First-principles data

AlInS4Zn (R3m), neutral In on the Zn site, 28-atom simulation cell, with respect to the elemental phases by MACE-MPA-0 (machine-learned potential) → formation energy 0.57 eV
diamond (C) by PBEsol → lattice constant a 3.557 Å; vs measured: a = 3.567 Å (diamond, natural diamond)